DFT results

Crystal; Space group; Theory; Remark; ΔHf [eV per atom]
I1 O3 Rb1; Pmn2_1, no. 31; rSCAN; doubtful: it includes the strain energy of another functional's geometry; -1.1